DFT results

formula; space group; method; largest lasting magnetic moment of any d shell in the paramagnetic regime [Bohr magnetons]; largest instantaneous d-electron local moment [Bohr magnetons]; quasiparticle mass enhancement 1/Z
MgScNi₄; No. 216; PBEsol+DMFT; 0.099; 0.989; 1.499